Computed values

## uranium iron selenide (UFeSe3) [Cmcm, No. 63]
HSE06 results
net magnetic moment μ: 0.80 μ_B/atom

## NbMo2O6 [P42/mnm], +3% biaxial strain in the (100) plane, other dimensions held
PBEsol results
electronic DOS in a window of about ±0.4 eV centered on the Fermi energy: 0.401 states/eV per atom
ΔE vs. the undeformed cell: 29.10 meV atom⁻¹
average in-plane stress (tensile positive): 13.56 GPa

## Mg3Se2Te [Immm, No. 71]
MS0 results
reciprocal of the direction-averaged inverse hole effective mass: 0.470 m_e
optical transition energy (median): 5.745 eV

## O2Sb2Se [Immm, No. 71], under an applied pressure of 0.5 GPa
HSE06 results
remark: doubtful
theoretical direct gap Eg,dir: 0.860 eV

## NbS3Te3Ti2 [P3m1, No. 156], using the Hf2NbS3Te3 cell parameters
r2SCAN+D3(BJ) results
electronic DOS in a window of about ±0.2 eV centered on the Fermi energy: 0.688 states/eV per atom

## Al2Co2FePtTi2 [P-4m2, No. 115]
PBEsol results
B0: 203 GPa

## Fe2AlS2 [I4/mmm]
MS-PBEl results
average volume per atom: 15.6 Å³/atom

## Mn-Ru-Co compound Mn14RuCo [P4/mmm, No. 123]
MACE-MPA-0 (machine-learned potential) results
C44: 118.0 GPa
Poisson's ratio (Hill): 0.275
longitudinal sound velocity vl (polycrystalline): 5.150 km/s
polycrystalline transverse sound velocity: 2.868 km/s
elastic Debye temperature θD: 422.3 K

## CuLi2S2Se2Ta [Fmm2, No. 42]
HSE06 results
theoretical band gap Eg: 1.99 eV

## molybdenum copper telluride (MoCu3Te4) [P-43m, No. 215]
PBEsol results
ΔHf: -0.05 eV/atom

## Ca4MgTe5 [R-3m]
HSE06 results
a: 4.445 angstrom
unit-cell edge length c: 54.59 angstrom
D_calc: 4.387 g/cm^3
average distance from each atom to its closest neighbor: 3.129 angstrom
minimum distance from Te to its nearest neighbors: 3.028 angstrom
longest Te–X distance (X = first-shell neighbor): 3.193 angstrom

## BaHITe [P63mc, No. 186]
SevenNet-0 (machine-learned potential) results
VRH shear modulus G: 3.71 GPa
modulus of elasticity (Hill average): 9.99 GPa
C11: 23.20 GPa
C12: 17.23 GPa
C13: 8.07 GPa
C33: 8.07 GPa

## Pd-Sn compound PdSn4 [Ccce, No. 68]
WC results
remark: doubtful
electronic DOS in a window of about ±0.2 eV centered on the Fermi energy: 0.422 states/eV per atom

## calcium copper chloride (CaCuCl4) [I4/mcm, No. 140]
AM05 results
remark: doubtful: the smearing may have much effect on the result
max. atomic spin moment ms: 0.001 μB

## magnesium scandium oxide (Mg2Sc2O5) [P63/mmc, No. 194], -3% [1-100] uniaxial strain
SevenNet-l3i5 (machine-learned potential) results
ΔE vs. the undeformed cell: 4.839 meV atom⁻¹
uniaxial normal stress (compression negative): -3.973 GPa

## KMgCuO2 [P2/c]
r²SCAN results
electron band mass: 0.91 m_e

## lead tin sulfide (Pb3SnS4) [Pm-3m, No. 221]
r²SCAN results
VRH shear modulus G: 32.48 GPa
modulus of elasticity (Hill average): 82.19 GPa
C11: 140.8 GPa
C12: 17.10 GPa
C44: 20.46 GPa
Poisson's ratio (Hill): 0.265

## AgAuCl5FK2 [Fmm2, No. 42]
HSE06 results
D_calc: 3.490 g/cm^3
average distance from each atom to its closest neighbor: 2.497 angstrom
a: 10.21 angstrom
b-axis length: 11.25 angstrom
unit-cell edge length c: 9.597 angstrom
⟨d⟩ from the K site to its 12 NNs: 3.682 angstrom

## Ta-Nb-V-Fe compound Ta4NbV3Fe4 [P2/m, No. 10]
r²SCAN results
electronic DOS in a window of about ±0.4 eV centered on the Fermi energy: 1.058 states/eV per atom
VRH shear modulus G: 80.60 GPa
modulus of elasticity (Hill average): 217.1 GPa
Poisson's ratio (Hill): 0.347
longitudinal sound velocity vl (polycrystalline): 5.421 km/s
polycrystalline transverse sound velocity: 2.623 km/s

## OsS2I12 [C2/m]
r2SCAN+rVV10 results
max. atomic spin moment ms: 1.353 μB

## hexagonal diamond Si [P63/mmc], +1.5% shear strain between [11-20] and [0001]
Stillinger-Weber (force field) results
ΔE vs. the undeformed cell: 0.616 meV atom⁻¹
shearing stress: 0.657 GPa

## Sc4Fe3Pd [Cmmm]
PET-OMat-S (machine-learned potential) results
remark: doubtful: it relaxed to a cell whose proportions differ from the given one's by over 8%
VRH shear modulus G: 40.78 GPa
modulus of elasticity (Hill average): 107.2 GPa
Poisson's ratio (Hill): 0.314
longitudinal sound velocity vl (polycrystalline): 5.040 km/s
polycrystalline transverse sound velocity: 2.625 km/s
elastic Debye temperature θD: 347.7 K

## Ca-Mg-Ni-Ga compound CaMgNiGa2 [P4/mmm, No. 123], under an applied pressure of 1.5 GPa
HSE06 results
electronic DOS in a window of about ±0.2 eV centered on the Fermi energy: 0.340 states/eV per atom

## As3La3P2SbSc3 [Cm, No. 8]
PET-MAD-S 1.6 (machine-learned potential) results
ΔHf: -1.54 eV/atom